GGA-PBEsol run on Pt diffusion along the Σ5 (310)[001] symmetric tilt grain boundary in fcc Rh (remark: the same calculation in r2SCAN missed its lab check) finished: ΔE_sub of Pt relative to the most stable Pt state there = 0.00 eV, ΔE(Pt_Rh–V_Rh) vs. the lowest-energy Pt configuration there = 1.35 eV, energy difference between the Pt interstitial or interstitialcy and the most stable state of Pt there = 1.15 eV